Within r²SCAN+rVV10, Fm-3m Al(110) on Fd-3m La2Zr2O7(110) is found to have a shortest distance across of 1.81 Å and an interface dipole of 1.78 eV.
Within r²SCAN with HSE06 band edges, the ScSi–CdS (0001) interface (remark: this method failed a lab check: a barrier's change between two contacts on one III–V crystal; this method failed a lab check: a barrier's change between two nitrides or other such compounds on Si or Ge) is found to have an electron barrier of -0.64 eV and a hole barrier of 2.81 eV.